Calculated properties

## m-ZrO2, La substitutional on Zr paired with a Sc substitutional on Zr (La_Zr–Sc_Zr), charge -1, spin 1/2, about C1 symmetry, nucleus: Zr with 7 O at 2.02 to 2.37 Å, 2.09 Å from the atom with the most spin
HSE06 hybrid DFT results
remark: this charge is never the stable one
quadrupole coupling eQVzz/h of ⁹¹Zr: -44.0 MHz
field-gradient asymmetry η: 0.21
net spin on the atom (in its Voronoi cell): -0.018 electrons
net s spin on the atom (in its PAW sphere): -0.003 electrons
net p spin on the atom (in its PAW sphere): -0.001 electrons
net d spin on the atom (in its PAW sphere): -0.014 electrons